Calculated properties

- MnTe in No. 225: r2SCAN meta-GGA total magnetic moment per atom 2.49 μB/atom
- Ca2Ag3VO6 in Fddd: PBE+U total magnetic moment per atom 0.00 μB/atom
- Ru2CoPd in P4/mmm, on the lattice of Fe2CoPd: DFT (PBE) (remark: doubtful) total magnetic moment per atom 0.40 μB/atom
- PbTi2HfO6 in No. 155: HSE06 hybrid DFT total magnetic moment per atom 0.20 μB/atom